First-principles data

## PtS2 (space group P-3m1)
GFN1-xTB (tight binding) results
lowest optical-branch frequency at the BZ center (negative for an imaginary mode): -264.9 1/cm

## Ba3SnTi2O9 (space group No. 65)
MACE-MPA-0 (machine-learned potential) results
lowest optical-branch frequency at the BZ center (negative for an imaginary mode): -267.4 1/cm